First-principles data

A neutral interstitial C atom in AgPdY<sub>2</sub> in P4/mmm (32-atom supercell, referenced to the pure elements) was studied in MACE-MPA-0 (machine-learned potential), where its E<sub>f</sub> equals 0.56 eV.
Within r²SCAN, InGa3BP5 in Cm is found to have a calculated bandgap of 0.34 eV.